DFT results

compound	system	functional	remark	result
ZrO2 in the polar orthorhombic phase (space group Pca2_1, No. 29) with uncompensated V_O on 3.12% of O sites	(001) film at 0% biaxial strain, Zr32O62 cell	LDA	not checked against measurements	calculated band gap (counting any defect levels) 1.25 eV
h-BN-like GaN with 33.3% In substitution on the cation sublattice, layers constrained to be planar	clamped to the wurtzite phase's (0001) plane at +3% biaxial strain, one quasi-random Ga32In16N48 cell	PBEsol	the same calculation in HSE06 missed its lab check	calculated band gap (counting any defect levels) 0.85 eV
Zr-doped polar orthorhombic (Pca2_1) HfO2 with Zr on 75% of cation sites, the dopants filling adjacent cation planes normal to the polar phase's c axis in turn	stress-free, Zr24Hf8O64 cell, lowest unconstrained path found for polarization reversal in 32 formula units	HSE06 on r2SCAN+rVV10 geometries	-	calculated band gap (at the transition state) 5.88 eV
wurtzite AlN with Mg on 8.33% of the cation sites and O on 8.33% of the anion sites	stress-free, one quasi-random Al44Mg4N44O4 cell, uniform polarization reversal through the layered hexagonal structure	HSE06 on r2SCAN+rVV10 geometries	-	calculated band gap (at the transition state) 4.44 eV
m-HfO2 (space group P21/c) with substitutional La at 3.12% and Al at 3.12% of cation sites plus charge-compensating vacancies at 1.56% of O sites	stress-free, one quasi-random Hf30LaAlO63 cell	HSE06 on r2SCAN+rVV10 geometries	not checked against measurements	calculated band gap (counting any defect levels) 4.99 eV
charge-compensated Ga-doped tetragonal ZrO2 (P42/nmc) with Ga on 12.5% of cation sites and vacancies on 3.12% of O sites	clamped to the polar phase's (001) plane at -2% biaxial strain, in its own lowest orientation, one quasi-random Zr28Ga4O62 cell	HSE06 on r2SCAN+rVV10 geometries	not checked against measurements; the tetragonal cell is distorted, and is tetragonal only on average	calculated band gap (counting any defect levels) 5.35 eV
wurtzite GaN doped with Ti (18.8% of cation sites), charge-compensated by cation vacancies (6.25% of cation sites)	stress-free, one quasi-random Ga36Ti9N48 cell	PBEsol	the same calculation in HSE06 missed its lab check	calculated band gap (counting any defect levels) 1.72 eV
180° domain wall on the (100) plane in tetragonal BaTiO3	at -2.5% biaxial strain across the polar axis	r2SCAN+rVV10	not checked against measurements	calculated band gap (of a single domain, on the supercell's k-mesh) 2.33 eV; calculated band gap (with the walls, on the supercell's k-mesh) 2.32 eV; valence band edge relative to a single domain's 0.00 eV; conduction band edge relative to a single domain's -0.01 eV
rutile TiO2	(111) film strained 25% of the way to the lattice of WO2, space group C2/c	HSE06 on r2SCAN+rVV10 geometries	not checked against measurements	calculated band gap 3.44 eV
wurtzite AlN with Ca on 4.17% of the cation sites and Sn on 4.17% of the cation sites	stress-free, one quasi-random Al44Ca2Sn2N48 cell	PBEsol	the same calculation in HSE06 missed its lab check	calculated band gap (counting any defect levels) 2.91 eV
Pca2₁ ZrO2 with 6.25% Sc on cation sites, compensated by vacancies on 1.56% of O sites	clamped to the polar phase's (001) plane at -1% biaxial strain, in its own lowest orientation, one quasi-random Zr30Sc2O63 cell	PBEsol	not checked against measurements	calculated band gap (counting any defect levels) 3.40 eV
perovskite SrHfO3	(001) film at 0% biaxial strain, space group Pnma	DD-PBE0 on r2SCAN+rVV10 geometries	not checked against measurements	calculated band gap 6.38 eV
charge-compensated Sr-doped tetragonal ZrO2 (P42/nmc) with Sr on 3.12% of cation sites and vacancies on 1.56% of O sites	stress-free, one quasi-random Zr31SrO63 cell	r2SCAN+rVV10	not checked against measurements	calculated band gap (counting any defect levels) 4.37 eV
5-layer stack of BN in Ab Bc Ca Ab Ca stacking	sites lettered from the bottom, anions in capitals	r2SCAN+rVV10	not checked against measurements	calculated band gap 4.63 eV
monoclinic (P21/c) ZrO2 with Ba on 6.25% of the cation sites and Mo on 6.25% of the cation sites	stress-free, one quasi-random Zr28Ba2Mo2O64 cell	HSE06	not checked against measurements; the monoclinic phase is strongly distorted	calculated band gap (counting any defect levels) 3.61 eV
6.25 cat.% Ce-doped tetragonal ZrO2 (P42/nmc), dopants filling adjacent cation planes in turn normal to the polar-phase b axis	stress-free, Zr30Ce2O64 cell	HSE06 on r2SCAN+rVV10 geometries	not checked against measurements	calculated band gap (counting any defect levels) 4.27 eV